Relaxed structures from a DFT study of the reaction HCl* → Cl* + H* on Al-terminated γ-TiAl(110) precovered with 11.0 Cl per nm²

They can include metastable forms and reference structures, such as a clean host or a free molecule. Learned potentials proposed many of the starting structures, and made any amorphous part.

A slab (Al48Cl15Ti36), relaxed in rev-vdW-DF2 with the first 48 atoms held:
99
Lattice="12.1905 0 0 -4.0635 11.2331 0 0 0 25" pbc="T T F"
Al 0 1.404 6
Al 4.064 1.404 6
Al 8.127 1.404 6
Al 0 4.212 6
Al 4.064 4.212 6
Al 8.127 4.212 6
Al 0 7.021 6
Al 4.064 7.021 6
Al 8.127 7.021 6
Al 0 9.829 6
Al 4.064 9.829 6
Al 8.127 9.829 6
Ti 2.032 0 7.404
Ti 6.095 0 7.404
Ti 10.159 0 7.404
Ti 2.032 2.808 7.404
Ti 6.095 2.808 7.404
Ti 10.159 2.808 7.404
Ti -2.032 5.617 7.404
Ti 2.032 5.617 7.404
Ti 6.095 5.617 7.404
Ti -2.032 8.425 7.404
Ti 2.032 8.425 7.404
Ti 6.095 8.425 7.404
Al 0 1.404 8.808
Al 4.064 1.404 8.808
Al 8.127 1.404 8.808
Al 0 4.212 8.808
Al 4.064 4.212 8.808
Al 8.127 4.212 8.808
Al 0 7.021 8.808
Al 4.064 7.021 8.808
Al 8.127 7.021 8.808
Al 0 9.829 8.808
Al 4.064 9.829 8.808
Al 8.127 9.829 8.808
Ti 2.032 0 10.212
Ti 6.095 0 10.212
Ti 10.159 0 10.212
Ti 2.032 2.808 10.212
Ti 6.095 2.808 10.212
Ti 10.159 2.808 10.212
Ti -2.032 5.617 10.212
Ti 2.032 5.617 10.212
Ti 6.095 5.617 10.212
Ti -2.032 8.425 10.212
Ti 2.032 8.425 10.212
Ti 6.095 8.425 10.212
Al 4.083 1.428 11.639
Al 8.149 1.428 11.64
Al -0.031 4.207 11.603
Al 4.074 4.223 11.635
Al 8.162 4.203 11.591
Al -0.023 7.016 11.558
Al 8.114 7.066 11.613
Al 0.018 9.844 11.63
Al 8.114 9.853 11.621
Al -0.005 1.37 11.693
Al 4.073 7.002 11.671
Al 4.052 9.799 11.671
Ti 1.892 5.59 12.942
Ti 6.12 0.053 13.037
Ti 1.998 2.825 12.956
Ti 6.115 2.857 12.992
Ti 6.196 5.644 12.955
Ti 10.117 5.66 12.97
Ti 1.996 8.324 12.964
Ti -2.031 8.447 13.019
Ti 10.224 2.875 13.072
Ti 6.069 8.472 13.119
Ti -1.884 11.21 13.091
Ti 5.966 11.226 13.086
Al 7.944 4.215 14.285
Al -0.052 6.961 14.316
Al 8.181 9.934 14.269
Al 3.974 4.402 14.38
Al 0.469 9.801 14.386
Al 7.793 1.452 14.482
Al 0.492 4.225 14.654
Al 8.439 7.108 14.696
Al 3.352 9.776 14.717
Al 0.307 1.438 14.886
Cl 2.6 1.511 14.958
Cl 5.984 6.862 14.991
Cl 10.149 1.482 15.105
Cl 10.112 4.461 15.191
Cl 5.577 9.792 15.215
Cl -1.55 9.601 15.267
Al 2.287 7.368 15.468
Al 5.459 0.907 15.605
Cl 4.952 3.131 16.114
Cl 3.368 5.668 16.439
Cl -3.947 11.006 16.507
Cl 0.439 3.198 16.703
Cl 0.242 7.035 16.653
Cl 7.531 1.324 16.796
Cl 8.669 7.066 16.85
Cl 3.028 8.996 16.946
Cl 0.39 11.231 17.304
